Simulation summary

| formula | symmetry | functional | zero-frequency second-order non-linear optical coefficient d of the powder [pm/V] | static SHG d<sub>max</sub> (parallel polarizations) [pm/V] |
|---|---|---|---|---|
| monoclinic Rb<sub>2</sub>ZnTiO<sub>4</sub> | Cc | r2SCAN, static, by perturbation theory | 3.84 | 5.76 |